First-principles data

Crystal; Symmetry; Case; Functional; Result
Al₃Cu₂Mo; Imm2; -; HISS; volume 13.8 Å³/atom
Ag₅BaZn₂(010); Immm; 11.4 Å slab; HSE; work function 3.48 eV